Calculations on Ta2Tl [I4/mmm] with r2SCAN yield a wavenumber of the lowest-lying optical phonon at the Brillouin zone centre (negative if imaginary) of 110.6 cm-1. With PBEsol, we obtain for W₃Te₄ [P6₃/m, no. 176] a wavenumber of the lowest-lying optical phonon at the Brillouin zone centre (negative if imaginary) of 52.94 cm-1. Calculations on BaCuSi2 [R-3m] with PBEsol yield a wavenumber of the lowest-lying optical phonon at the Brillouin zone centre (negative if imaginary) of 101.0 cm-1, a phonon resistivity ρ_ph perpendicular to c at T = 300 K of 29.10 μΩ-cm, a 300 K lattice-scattering resistivity along c of 55.10 μΩ-cm, an e-ph coupling constant of 0.546 and a mean free path l_e of conduction electrons at 300 K of 6.210 nm. With PET-OMat-S (machine-learned potential), we obtain for SrCaZnGa [Amm2, no. 38] (remark: doubtful: it relaxed to a cell whose proportions differ from the given one's by over 8%) a wavenumber of the lowest-lying optical phonon at the Brillouin zone centre (negative if imaginary) of 88.39 cm-1.